First-principles data

When Ti2NbGeSi5 in C2 is calculated with r²SCAN+SOC, the N(E) within ~0.2 eV of E_F is 0.289 states/eV per atom.
We ran r²SCAN+rVV10 on TiSn2Se6 in C2/m (biaxially strained by -1% in the (001) plane) and found that its N(E) within ~0.2 eV of E_F is 0.136 states/eV per atom.
We ran LDA on HfIrRhIn in I-4m2 and found that its N(E) within ~0.2 eV of E_F is 0.244 states/eV per atom and its average v_F is 7.773 10⁵ m/s.
We ran LDA on CuPbBi in F-43m and found that its N(E) within ~0.2 eV of E_F is 0.343 states/eV per atom, its average v_F is 5.979 10⁵ m/s, its G_H is 15.80 GPa, its Young's modulus (Voigt–Reuss–Hill average) is 44.04 GPa, its C11 is 123.9 GPa and its C12 is 41.86 GPa.
When Ta2TiSi2C5 in P3m1 is calculated with rMS-RPBEl, the N(E) within ~0.2 eV of E_F is 0.308 states/eV per atom.
When GeSi6C in P3m1 (biaxially strained by +1.5% in the (0001) plane) is calculated with HSE06, the N(E) within ~0.2 eV of E_F is 0.030 states/eV per atom, the strain energy per atom is 5.779 meV/atom and the mean in-plane stress σ_∥ (positive = tensile) is 3.374 GPa.
When Sr3YO in Pm-3m is calculated with optB88-vdW, the N(E) within ~0.2 eV of E_F is 1.077 states/eV per atom.
When In3BSbAs3 in R3m is calculated with GAM, the N(E) within ~0.2 eV of E_F is 0.038 states/eV per atom.
We ran r2SCAN on In2Te in P-3m1 and found that its N(E) within ~0.2 eV of E_F is 0.285 states/eV per atom.
When α-Ti (-0.8% [1-100] uniaxial strain) is calculated with HSE06, the N(E) within ~0.2 eV of E_F is 0.550 states/eV per atom and the average v_F is 4.282 10⁵ m/s.
We ran PBEsol on CaAg2Ge2 in I4/mmm (-1% [110] uniaxial strain) and found that its N(E) within ~0.2 eV of E_F is 0.290 states/eV per atom, its strain energy per atom is 0.319 meV/atom and its uniaxial stress (tension positive) is -0.644 GPa.
We ran HSE06 on MnCuZn6 in P4/mmm (+2% biaxial strain in the (001) plane, other dimensions held) and found that its N(E) within ~0.2 eV of E_F is 0.231 states/eV per atom, its near-E_F spin polarization is -10.61 %, its largest on-site spin moment is 4.278 μ_B, its strain energy per atom is 6.239 meV/atom and its mean in-plane stress σ_∥ (positive = tensile) is 3.199 GPa.